First-principles data

When a surface Mo atom (bonded to 10 Mo, and to Cl and W of the adsorbate; level with the adsorbate-free surface's top heavy atom; one of 2 alike) beside intact adsorbed WCl5 on bare (110)-oriented molybdenum surface (coverage 0.89 per nm²) is calculated with r²SCAN on r²SCAN+rVV10 geometries (remark: at best metastable, as a reacted form is lower), the Bader charge of Mo (ground state) is 0.14 e and the Bader charge of Mo (with the core hole, counting its charge) is -0.32 e.